DFT results

| compound | system | theory | remark | result |
|---|---|---|---|---|
| oxidation of the Si–Ge bond in the SiGe cluster model Si(GeH3)2F-GeH3 by HO2⁻ in water | extra explicit H2O: 3, etchant: 1 mol/L, reaction type: multistep oxidation | LC-ωPBE-D3(BJ)/SMD//B3LYP-D4 | this method missed its lab check | Gibbs energy of the reactant complex relative to the separated reactants (25 °C) 19.2 kJ/mol; Gibbs energy of the intermediate relative to the separated reactants (adduct, 25 °C) -23.0 kJ/mol; Gibbs energy of the second transition state relative to the separated reactants (Ge-O forms, Si-Ge breaks, O-O breaks and H transfer, 25 °C) 23.5 kJ/mol; Gibbs energy of the product complex relative to the separated reactants (25 °C) -447.5 kJ/mol |
| aqueous-phase rupture of the Ge–O linkage in GeF3-OSiH3, a cluster mimicking the oxide on SiGe, by HF in the presence of H3O⁺ | reactants plus 3 explicit H2O, preformed etchant complex conc. 1 M, associative mechanism | PBE0-D3(BJ)/SMD//B3LYP-D4 | this method missed its lab check | Gibbs energy of the reactant complex relative to the separated reactants (25 °C) 39.8 kJ/mol; Gibbs energy of the first intermediate relative to the separated reactants (adduct, 25 °C) 3.5 kJ/mol; Gibbs energy of the second transition state relative to the separated reactants (Ge-O forms and H transfer, 25 °C) 17.6 kJ/mol; Gibbs energy of the second intermediate relative to the separated reactants (adduct, 25 °C) -2.5 kJ/mol; Gibbs energy of the third intermediate relative to the separated reactants (adduct, 25 °C) -7.9 kJ/mol; Gibbs energy of the product complex relative to the separated reactants (25 °C) -2.7 kJ/mol |